DFT results

- NaLiZnO2 (100) surface (No. 12), film thickness 10.5 Å: HISS computed band gap 4.18 eV
- Ta3V2CN4 (No. 187), C_N^0 (next to 6 Ta), supercell of 40 atoms: r²SCAN+SOC density of electronic states g(E) within roughly 0.4 eV on either side of the Fermi level 0.436 states/eV per atom
- Ru5Ir (10-10) surface (No. 189), film thickness 16.2 Å: LDA (remark: doubtful: it includes the strain energy of another functional's geometry) surface energy 4.08 J/m²
- ZnGa3Al12 (P4/mmm), In substituting for Al (site 3 of 5), 1 in 24: r²SCAN+SOC ΔE_sub 0.71 eV